DFT results

Within scalar-relativistic LDA, an isolated neutral Ti–Y atom pair (head-on approach along the lowest potential curve found, at the stated c.m. energy) (remark: not checked against measurements) is found to have a r_min at 1 eV of 1.707 Å, a r_min at 3 eV of 1.636 Å, a r_min at 10 eV of 1.489 Å, a r_min at 30 eV of 1.292 Å, a r_min at 100 eV of 1.038 Å and a r_min at 300 eV of 0.806 Å. Within HSE06 (relaxed in HSE06), oxygen vacancy in 3:2:1 amorphous In-Ga-Zn oxide (In:Ga:Zn cation ratio) (sample #3 (174 atoms), Fermi level at the CBM, relative to ½O₂) (remark: a learned potential made the glass; not checked against measurements) is found to have an E_form (q = +2, most stable site) of 1.98 eV and an E_form (q = 0, most stable site) of 2.64 eV. NH3 adsorbed on a full inhibitor layer of acetylacetone (enol) (bound by Hacac → C5H7O2* + ½ H2; 2.5 per nm²) on clean (0001) facet of Ru (1.57 nm² periodic slab model) was studied in transition-state theory on r2SCAN+rVV10 (remark: this method missed its lab check on layers' densities and losses), where its Arrhenius activation energy Ea,des for desorption of the intact molecule, T = 250 °C equals 0.70 eV, its log10 of the prefactor of molecular desorption in s⁻¹ at 250 °C equals 17.2, its log10 of the molecular desorption rate constant in s⁻¹ at 150 °C equals 8.8, its log10 of the molecular desorption rate constant in s⁻¹ at 250 °C equals 10.4, its log10 of the molecular desorption rate constant in s⁻¹ at 350 °C equals 11.5 and its log10 of the molecular desorption rate constant in s⁻¹ at 450 °C equals 12.3. Within rev-vdW-DF2, the CH₃CH(C)NC(CH₃)N/Co(0001) adsorption system is found to have a d_min(C–Co), adsorbate C to surface Co of 1.85 Å, a d_min(N–Co), adsorbate N to surface Co of 1.85 Å, a longest carbon-carbon bond length in the adsorbate of 1.54 Å and a maximum C-N bond length within the adsorbate of 1.46 Å. Within HSE06 on r2SCAN+rVV10 geometries, polar orthorhombic (Pca21) Hf0.5Zr0.5O2 with Ca on 3.12% of the cation sites and compensating vacancies on 1.56% of the O sites (clamped to the polar phase's (111) plane at -3% biaxial strain, in its own lowest orientation, one quasi-random Zr16Hf15CaO63 cell) (remark: not checked against measurements) is found to have a calculated energy gap (counting any defect levels) of 5.2 eV. Within r2SCAN, a Ga atom (bonded to 4 O; 2.53 Å from the defect) at interstitial H (charge -1; as a hydroxyl; nearest metals Ga at 2.4 Å, Ga at 2.5 Å, Zn at 2.5 Å, Zn at 3.2 Å and In at 3.4 Å) in low-density amorphous InGaZnO₄ (4.75 g/cm³) (remark: not checked against measurements; a learned potential made the glass; metals trap two of the electrons, and in HSE06 such forms are almost never as stable as charge +1; includes a lasting rearrangement of the glass; without the cell's charged background, about 0.2 eV higher per unit of positive charge; with the core hole its sign may differ) is found to have an initial-state contribution to the Ga 1s binding energy shift from the average over Ga atoms in the defect-free film of -0.02 eV and a Ga 1s binding energy shift in the initial-state approximation, relative to the same atom without the defect of 0.15 eV. Within r2SCAN+rVV10, the short-circuited Ru(0001)/Pca2_1-Hf₀.₅Zr₀.₅O₂(111)/Ru(0001) heterostructure (6 cation planes thick, ordered alloy, hcp Ru strained to fit the film, abrupt single-domain model, polarization counted from cubic fluorite, with Ta in place of all the outermost cations and 1/2 O added for each outermost cation at its top interface, polarized toward the top interface) (remark: not checked against measurements; the film became distorted at an interface) is found to have a Δ(E_CBM − EF) at the top interface relative to the stoichiometric termination of -0.76 eV. the gas-phase reaction [Y(vinyl)3]2 → 2 Y(vinyl)3 was studied in r2SCAN-D4//PBE0-D3(BJ) (remark: not checked against measurements), where its reaction enthalpy for dissociation at 298 K equals 201.6 kJ/mol. Within RPBE//rev-vdW-DF2, the reaction 2 Ni(EtCp)2(g) + 3 Al(CH3)3(g) → Ni2Al3(s) + 4 cyclo[C(CHCH3)CHCHCHCH](g) + 9/2 C2H4(g) + 13/2 H2(g) (remark: this method missed its lab check, putting depositions too far uphill) is found to have a reaction energy from total electronic energies of 3.74 eV, a Gibbs free energy of reaction at 200 °C and 1 bar partial pressure of each gas of -3.06 eV, a Gibbs free energy of reaction at 300 °C and 1 bar partial pressure of each gas of -4.20 eV and a Gibbs free energy of reaction at 400 °C and 1 bar partial pressure of each gas of -5.35 eV. Within a collision-limit estimate on r2SCAN-D4//PBE0-D3(BJ), the gas-phase reaction Si(NMe2)(OH)3 → Si(OH)3 + NMe2 (remark: not checked against measurements) is found to have a log₁₀ of the upper-bound high-pressure-limit rate coefficient in s⁻¹ at 200 °C of -22.9, a log₁₀ of the upper-bound high-pressure-limit rate coefficient in s⁻¹ at 300 °C of -15.5 and a log₁₀ of the upper-bound high-pressure-limit rate coefficient in s⁻¹ at 400 °C of -10.3. Within DD-r2SCAN, oxygen-site nitrogen in hafnon (hafnium silicate) (global-minimum configuration found for each charge state) (remark: the supercell may bias an open shell's anisotropy; not checked against measurements) is found to have an algebraically smallest eigenvalue of Pij, the elastic dipole tensor, in the 0 charge state (positive if the crystal expands) of 1.4 eV, a median of the three elastic dipole tensor eigenvalues for the defect with charge 0 (positive when the crystal tends to expand) of 3.8 eV and an elastic dipole tensor, max. principal value (q = 0, > 0 for expansion) of 7.3 eV. The reaction O-H* + Ge2H6 → O-GeH2(GeH3)* + H2 on amorphous SiO2 with 4.1 OH per nm² (1.45 nm² cell, gas at 10 Pa) was studied in transition-state theory on ωB97M-V//r2SCAN+rVV10 (remark: not checked against measurements; one patch of a glass that a learned potential made; the slab has a lower form), where its log10 of the desorption rate constant of the gaseous product in s⁻¹ at 250 °C equals 12.6. Oxygen-site carbon paired with oxygen-site fluorine in ordered Hf₀.₅Zr₀.₅O₂ (space group Pc) (orthorhombic (polar), alternately stacked (001) planes of Hf and Zr, defect charge -1, first site: O–Hf 2.12–2.24 Å (×2) and O–Zr 2.15–2.26 Å (×2), second site: O–Zr 2.03–2.16 Å (×2) and O–Hf 2.13 Å (×1)) was studied in r2SCAN (remark: such values missed their lab check, which had only other elements; the frozen core may make Hf's shifts 10 to 20% too large), where its initial-state ΔBE(Hf 4f) vs. defect-free crystal (single atom at r = 1.8 Å from defect center) equals -0.56 eV and its initial-state ΔBE(Hf 4f) vs. defect-free crystal (single atom at r = 3.2 Å from defect center) equals -0.71 eV. zinc blende AlN with Mg on 8.33% of the cation sites and Hf on 8.33% of the cation sites (stress-free, one quasi-random Al40Mg4Hf4N48 cell) was studied in r2SCAN+rVV10, where its mean Al charge state from Bader partitioning, positive for electron loss equals 2.49 e, its mean Hf charge state from Bader partitioning, positive for electron loss equals 2.29 e, its mean Mg charge state from Bader partitioning, positive for electron loss equals 1.69 e and its mean N charge state from Bader partitioning, positive for electron loss equals -2.40 e. An F atom (bonded to Mo, and to 2 Mo of the surface; one of 2 alike) of intact adsorbed MoF6 on Mo(110)-(2×1)-O (θ = 1/2, 3-fold hollow sites) (adsorption density 0.89 nm⁻²) was studied in RPBE ΔSCF on r2SCAN+rVV10 geometries (remark: its lab check passed, but had no case like this; partly dissociated, with a bond stretched by over 18%; at best metastable, as a reacted form is lower; a bond of the surface opens), where its F 1s core-level binding energy relative to EF (calibrated against one experimental peak) equals 684.58 eV. Within PBE0-D3(BJ), gaseous GaH2 is found to have a μ of 0.19 D, an energy of the highest-lying occupied molecular orbital of -5.59 eV, a calculated energy difference between the LUMO and the HOMO of 3.20 eV, a zero-point correction of 26.4 kJ/mol, a S⦵(298 K) of 225 J/(mol K) and an ω of the strongest IR band (harmonic) of 1872 cm-1. Within ωB97X-D3(BJ), gaseous GeH2(OH) (name: dihydrido(hydroxo)germanium) is found to have a highest Hirshfeld spin population of any monatomic H ligand on the central Ge atom of 0.08 and an unpaired spin population on the hydroxyl ligand from Hirshfeld analysis of 0.11. Within PBEsol, layered hexagonal (held flat) Al0.67Sc0.33N with Ga on 16.7% of the cation sites (stress-free, one quasi-random Al24Sc16Ga8N48 cell) is found to have an a-axis length of 3.440 Å and a cell parameter c of 4.332 Å. The band of the antisymmetric N-H stretch of weakly hydrogen-bonded NH2 bonded to Si (one mode per cell) at the reacting site after the step N-H* + HfCp(NMe2)3 → N-Hf(C5H5)(NMe2)2* + HNMe2 on β-Si₃N₄(0001) with 6.0 NH₂/nm² and 6.0 NH/nm² (slab model with a cell area of 1.5 nm²) was studied in r2SCAN+rVV10 (remark: the product may have lower forms), where its mean internuclear distance r of the bonds taking part in the stretch equals 1.011 Å, its bond-parallel Cartesian force constant k∥ between the two bonded atoms equals 41.9 eV/Å² and its hydrogen-to-nitrogen distance in the hydrogen bond equals 2.28 Å. Within TASK on r2SCAN geometries, zinc-blende SiC (3C, F-43m) with 3.7% Sb substitution on the C sublattice (1.8×10²¹ dopants/cm³) (regularly spaced neutral dopants, constrained to the pristine r2SCAN cell, no SO coupling) (remark: the same calculation in HSE06 missed its lab check) is found to have a calculated band gap change of the undoped host at the same electron concentration in a jellium background of -0.053 eV, an electron optical mass in the jellium-doped pure host at equal carrier density of 0.354 m₀ and an unscreened plasma frequency of the undoped host with the same number of electrons in a jellium background of 2.64 eV. Within harmonic transition-state theory on rev-vdW-DF2, CpAl(N(CH₃)₂)(ads) → Al(N(CH₃)₂)(ads) + Cp(ads) on the Al/Sc-terminated (111) surface of Al₃Sc (remark: this method missed its lab check on barriers) is found to have a log10 of the forward rate coefficient in s⁻¹ at 200 °C of 7.5, a log10 of the forward rate coefficient in s⁻¹ at 300 °C of 8.4, a log10 of the forward rate coefficient in s⁻¹ at 400 °C of 9.1 and a base-10 logarithm of the per-site reverse rate constant in s⁻¹ at 300 °C and unit coverages of 4.0. AlH(CH3)Cl adsorbed on Al/Co-terminated CoAl(110) was studied in r2SCAN+rVV10//rev-vdW-DF2 (remark: the same calculation in rev-vdW-DF2 missed its lab check on binding energies; some starts fell apart, so it may be short-lived; the slab's lower magnetic state isn't used), where its harmonic ΔG_ads at 200 °C, 10 Pa equals -1.73 eV, its harmonic ΔG_ads at 300 °C, 10 Pa equals -1.47 eV and its harmonic ΔG_ads at 400 °C, 10 Pa equals -1.21 eV. The reaction P=O + HF → P(F)-OH of one molecule with one P=O bond in BPSG with an atomic ratio B:P:Si = 3:2:14 (modeled as Si₂₈B₆P₄O₇₅) (at the bond giving the lowest saddle point located) was studied in r2SCAN+rVV10 (remark: barely checked against measurements; the glass is a bond-switching model; probably about 0.2 eV too low, to judge by coupled cluster on molecules), where its E_act with respect to the molecule's most favorable state next to the bond equals 0.53 eV. An O atom (bonded to 1 In and 3 Zn at 1.94 to 2.08 Å) in amorphous oxide with a metal composition of In:Ga:Zn = 5:1:6 (no defects, quench #3) was studied in r2SCAN (remark: such values missed their lab check; a learned potential made the glass), where its ¹⁷O QCC (C_Q) equals -1.94 MHz and its quadrupolar asymmetry parameter ηQ equals 0.86.